Computed values

Q: What does DFT (PBEsol) give for ScInCs2H6 in Fm-3m (with the lattice vectors of Cs2InAlH6)?
A: The electron effective mass is 0.67 m_e.

Task: estimate the PBE+D4 result for AlPO4 tridymite in P63mc (biaxially strained by +2.4% in the (0001) plane, cell otherwise fixed).
Answer: electron effective mass 0.58 m_e

Task: estimate the DFT (PBEsol) result for Au2PbO4 in I41/a (remark: doubtful: the gap is so narrow that the bands may be inverted).
Answer: electron effective mass 1.07 m_e

Q: What does DFT (PBEsol) give for GeSi9 in Imm2 (remark: doubtful)?
A: The electron effective mass is 0.26 m_e.

Q: What does DFT (PBE) give for RbSnBr3 in Pm-3m (+1% biaxial strain in the (111) plane)?
A: The electron effective mass is 0.13 m_e.

Q: What does DFT (PBEsol) give for TiZrBa2O6 in P4/mmm (pressurized to 4 GPa)?
A: The electron effective mass is 0.66 m_e.

Q: What does DFT (PBE) give for ordered Sc0.5Al0.5N in R-3m (biaxially strained by +2% in the (0001) plane, cell otherwise fixed)?
A: The electron effective mass is 0.37 m_e.

Task: estimate the DFT (PBE) result for NbScBa2O6 in Pmm2 ((010)-plane biaxial strain: +1.2%) (remark: doubtful).
Answer: electron effective mass 1.01 m_e

Task: estimate the DFT (PBEsol) result for B1 PbSe.
Answer: electron effective mass 0.12 m_e
In experiments on it, the electron mass is 0.07 m_e (300 K).

Task: estimate the DFT (PBEsol) result for thortveitite-type In2Si2O7 (+2.4% [100] uniaxial strain, lateral dimensions fixed).
Answer: electron effective mass 0.34 m_e

Task: estimate the GFN1-xTB (tight binding) result for HfSi5N8 in R-3m (remark: doubtful).
Answer: electron effective mass 2.84 m_e

Q: What does r2SCAN meta-GGA give for ZrO2 in P42/nmc (pressurized to 5 GPa)?
A: The electron effective mass is 0.81 m_e.

Task: estimate the DFT (PBE) result for Pb2HfTiO6 in P4/mmm (remark: doubtful).
Answer: electron effective mass 0.79 m_e

Task: estimate the DFT (PBEsol) result for AlScBi2O6 in P4/mmm.
Answer: electron effective mass 0.16 m_e

Q: What does DFT (PBEsol) give for Zn2CdMgSi2O8 in C2 (biaxially strained by -1.5% in the (010) plane, cell otherwise fixed)?
A: The electron effective mass is 0.34 m_e.

Task: estimate the WC result for a nanosheet of MoS2.
Answer: electron effective mass 0.45 m_e

Task: estimate the DFT (PBEsol) result for Zn5S4Se in R3m (+0.5% uniaxial strain along [1-100]).
Answer: electron effective mass 0.15 m_e

Q: What does DFT (PBEsol) give for TaScO4 in Cmc21 (pressurized to 6 GPa) (remark: doubtful)?
A: The electron effective mass is 1.88 m_e.

Task: estimate the DFT-LDA result for CdCsBr3 in P63/mmc.
Answer: electron effective mass 0.28 m_e

Task: estimate the DFT (PBEsol) result for double perovskite WNiBa2O6 (remark: doubtful).
Answer: electron effective mass 0.68 m_e

Task: estimate the DFT (PBE) result for cubic SrF2 in Fm-3m ((001)-plane biaxial strain: +1%).
Answer: electron effective mass 0.52 m_e

Task: estimate the mBJ result for ZrGeO4 in I-4m2 (remark: doubtful).
Answer: electron effective mass 0.67 m_e

Task: estimate the PBE+U result for SrCaTi2O6 in Cmmm (on the lattice of SrCaZr2O6) (remark: doubtful).
Answer: electron effective mass 0.88 m_e

Task: estimate the r2SCAN+rVV10 result for WTiO5 in I4mm (remark: doubtful).
Answer: electron effective mass 0.41 m_e